Y2ScAlO6 (space group P21/c) | HSE06 | calculated lowest direct bandgap: 6.47 eV
TlReOCl4 (space group C2/m) | r2SCAN+rVV10 | largest atomic magnetic moment: 0.69 Bohr magnetons | magnetisation μ0M: 0.00 T | magnetic energy difference ΔE = E_other − EFM (lowest-energy other order): -29 meV per magnetic atom
LiCoCrO4 (space group P41) | r²SCAN | magnetization M: 0.3 Bohr magnetons per atom
Ba2SrY4O9 (space group R3) | derived from the RPA on formation and cohesion (on PBEsol's orbitals) | E_form(RPA) normalised by the number of O atoms: -6.20 eV
Li4Rh2PbAs (space group I-42d), no spin | r²SCAN | average volume per atom: 15 Å³ per atom
MnAu4 (space group I4/m) | GGA-PBE | formation energy: -0.1 eV atom⁻¹
Cu9O8 (space group P-1) | r²SCAN | calculated lowest direct bandgap: 0.30 eV
CuH (space group P63mc) | the RPA on formation and cohesion (on PBE's orbitals) | atomisation energy per atom within the random phase approximation (RPA): 2.65 eV atom⁻¹ | RPA energy of formation ΔEf: 0.13 eV atom⁻¹ [observed: formation enthalpy 5.1 kcal/mol (298 K)]
Lu2ZnS4 (space group Fd-3m) | r2SCAN+rVV10 | ρ: 5.83 g/cm³ | decomposition energy (negative if stable): 22 meV per atom | atomisation energy per atom: 5.23 eV atom⁻¹
Sr2CoO4 (space group C2/m) | r2SCAN+U | average volume per atom: 15 Å³ per atom
VIr2Zn (space group Fm-3m) | GGA-PBE | largest atomic magnetic moment: 0.81 Bohr magnetons | magnetisation μ0M: 0.21 T | unsigned degree of spin polarisation at EF: 90 % | magnetic energy difference ΔE = E_other − EFM (lowest-energy other order): 19 meV per magnetic atom
ZnPt(CN)4 (space group P4/nmm) | r²SCAN | ρ: 3.38 g/cm³ | decomposition energy (negative if stable): 240 meV per atom | atomisation energy per atom: 5.57 eV atom⁻¹
CsPaSe3 (space group Pm-3m) | DD-r2SCANH with spin-orbit coupling | energy by which the lowest direct gap exceeds the band gap with the DD-r2SCANH functional: 0.00 eV
η-Ta2N3 (space group Pnma) | r²SCAN | average volume per atom: 10 Å³ per atom
LiTl2WCl6 (space group Fm-3m) | r2SCAN+rVV10 | largest atomic magnetic moment: 1.75 Bohr magnetons | magnetisation μ0M: 0.00 T | magnetic energy difference ΔE = E_other − EFM (lowest-energy other order): -16 meV per magnetic atom
Cs2HgMnCl6 (space group P4/mbm) | r²SCAN | average volume per atom: 29 Å³ per atom
PtRuF6 (space group R-3) | r²SCAN | largest atomic magnetic moment: 1.16 Bohr magnetons | magnetisation μ0M: 0.00 T | magnetic energy difference ΔE = E_other − EFM (lowest-energy other order): -69 meV per magnetic atom
MgFeCo (space group Imma) | GGA-PBE | largest atomic magnetic moment: 2.27 Bohr magnetons | magnetisation μ0M: 0.99 T | unsigned degree of spin polarisation at EF: 36 % | magnetic energy difference ΔE = E_other − EFM (lowest-energy other order): 85 meV per magnetic atom
ScNbTc4 (space group F-43m) | r²SCAN | formation energy: -0.2 eV atom⁻¹
RbAu3S2 (space group P-3m1) | HSE06 | magnetization M: 0.0 Bohr magnetons per atom
Rb2TeO3 (space group P-3) | r²SCAN | ρ: 4.18 g/cm³ | decomposition energy (negative if stable): -108 meV per atom | atomisation energy per atom: 3.66 eV atom⁻¹
B4O5F2 (space group Pna21) | r²SCAN | average volume per atom: 8 Å³ per atom
U2PtSi3 (space group Pmm2) | r²SCAN | average volume per atom: 20 Å³ per atom
NaCu2S2 (space group P-3m1) | r²SCAN | average volume per atom: 17 Å³ per atom